DFT results

When La<sub>8</sub>P<sub>4</sub>Se<sub>2</sub>S in #12 is calculated with rev-vdW-DF2 (remark: doubtful: it includes the strain energy of another functional's geometry), the ΔE<sub>mix</sub> vs. C2/m La<sub>8</sub>P<sub>4</sub>S<sub>3</sub> and C2/m La<sub>8</sub>P<sub>4</sub>Se<sub>3</sub> is 6.497 meV/atom.